DFT results

[r2SCAN meta-GGA] Ca7Mg3 (C2/m): V/N = 36 A^3/atom
[r2SCAN meta-GGA] Hf5Se4 (I4/m): N(EF) including spin-orbit coupling = 0.38 per eV per atom
[r2SCAN meta-GGA] Ba6Pd2AgAu (R3): EFG tensor eigenvalue Vzz for Ag = -1.63 ×10²¹ V/m², asymmetry parameter η of the Ag EFG tensor = 0.00
[r2SCAN meta-GGA] Ba2Au2SnAs (P-6m2): Sn atomic magnetic moment μ(Sn) = 0.05 Bohr magnetons
[r2SCAN meta-GGA] Sr3Cu9Ga2 (Immm): imaginary dielectric function ε2 (interband only) at 0.5 eV = 82, imaginary dielectric function ε2 (interband only) at 0.75 eV = 46, imaginary dielectric function ε2 (interband only) at 1 eV = 29, imaginary dielectric function ε2 (interband only) at 1.25 eV = 21, imaginary dielectric function ε2 (interband only) at 1.5 eV = 15, imaginary dielectric function ε2 (interband only) at 2 eV = 9.7
[r2SCAN meta-GGA] Ca3Ag8Zn (R3m): DOS at the Fermi level = 0.45 per eV per atom
[r2SCAN meta-GGA] Y3IrPt2In3 (P-62m): Bader partial charge averaged over Y sites = 1.74 e, Bader partial charge averaged over Ir sites = -1.72 e, Bader partial charge averaged over Pt sites = -1.91 e, Bader partial charge averaged over In sites = 0.11 e
[r²SCAN+rVV10] CaBi2S4 (R-3m): elastic tensor component C11 = 97.9 GPa, elastic tensor component C12 = 28.0 GPa, elastic tensor component C13 = 21.1 GPa, elastic tensor component C33 = 42.6 GPa, elastic tensor component C44 = 19.8 GPa, elastic tensor component C14 = 9.0 GPa
[r²SCAN+U] Li4NiFeO6 (C2): calculated lowest direct bandgap = 1.48 eV
[r2SCAN meta-GGA] Li2Ta4O11 (R-3c): conduction-band effective mass parallel to the ab plane = 1.7 m_e, conduction-band effective mass along c = 1.1 m_e
[r²SCAN+U] chromium niobate (CrNbO4) (C2/m): absolute value of the nuclear quadrupole coupling constant of niobium = 11.3 MHz, highest ν_NQR(Nb) = 1.72 MHz
[HSE06 hybrid DFT] C12H8Cl2FeN4 (P2_1/c): calculated E_gap = 2.3 eV
[r2SCAN meta-GGA] La2MnAlS6 (P2_1/c): electron effective mass = 6.50 m_e
[r²SCAN+U] MnIn2TeO8 (Cmmm): modulus of rigidity = 81.7 GPa, Young's modulus E = 213 GPa, ν = 0.30, ρ_calc = 6.37 g cm⁻³, bulk modulus B = 169 GPa, elastic anisotropy (universal index) = 2.7
[r2SCAN meta-GGA] SrAgGa3 (I-4m2): R(450 nm) = 60 %, R(550 nm) = 58 %, R(633 nm) = 50 %, R(650 nm) = 49 %
[r2SCAN meta-GGA] Sc5Ir6Sn (Immm): μ0M = 0.051 T, electron spin polarisation at εF = 61 %